PBE0-D3(BJ)/SMD//B3LYP-D4 gives the aqueous cleavage of the Sn-O bond of Sn(OH)3-OSn(OH)2CH3 (a cluster model of a tin-oxo resist) by acid hydrolysis with H3O⁺ (3 further explicit waters, etchant at 1 mol/L, hydrolysis) (remark: this method missed its lab check; the change with temperature is unreliable; the metal has fewer neighbors than in many solids, so may react far more easily than its film; the metal may hold too few waters; ωB97M-V's barriers on metals are below measured ones; forms with a further bridge, which can be much lower, were left out) a log10 of the per-bond transition state theory rate in s⁻¹ at 80 °C in 1 M etchant of 9.4 and a log10 of the per-bond transition state theory rate in s⁻¹ at 160 °C in 1 M etchant of 9.8.